| compound | symmetry | system | theory | calculated E$_{gap}$ [eV] |
|---|---|---|---|---|
| orthorhombic Ga$_{2}$SeTe$_{3}$Tl$_{2}$ | Fmm2, No. 42 | +2% biaxial strain in the (100) plane, other dimensions held | DFT (PBEsol) | 0.28 |